Q: What does r2SCAN+rVV10 give for barium strontium iodide (BaSrI3) (space group Cmc2_1, #36)?
A: The volume per atom is 41.8 Å^3/atom.

Q: What does r2SCAN meta-GGA give for Ca2BC2N2(CN) (space group R3m, #160)?
A: The volume per atom is 15.0 Å^3/atom.